Simulation summary

DFT (PBEsol) predicts that a single Cu adatom on Ru(0001) with Ti in a quarter of its top layer (remark: not checked against measurements; the added element's arrangement is assumed) has a minimum activation energy for surface diffusion by hopping of 0.424 eV.
RPBE predicts that an individual copper atom adsorbed on Mo(110) with 1/4 ML of copper embedded in the first atomic layer (remark: not checked against measurements; the added element's arrangement is assumed) has a minimum activation energy for surface diffusion by hopping of 0.354 eV and an energy barrier for the exchange mechanism with a surface atom of 0.828 eV.
DFT (PBEsol) predicts that one adsorbed F atom on the bare (10-10) surface of AlN (remark: the same calculation in r2SCAN+rVV10 missed its lab check on barriers; the saddle is unconfirmed) has a minimum activation energy for surface diffusion by hopping of 0.359 eV.
RPBE predicts that a single Cu adatom on Si-substituted Ta(110) (Si in 1/4 of the top layer) (remark: not checked against measurements; the added element's arrangement is assumed) has a minimum activation energy for surface diffusion by hopping of 0.498 eV and an energy barrier for the exchange mechanism with a surface atom of 0.638 eV.